Calculated properties

## the reaction RuH2(PF3)3* → RuH2(PF3)2* + PF3* on Ru(0001)
rev-vdW-DF2 results
remark: an earlier saddle may be higher
Ru-F distance in the transition state (breaking bond): 2.69 Å
magnitude of the transition state's imaginary frequency (rigid slab): 23 cm-1
net Bader charge on the adsorbate in the transition state: -0.34 e
zero-point correction to the forward barrier: 0.02 eV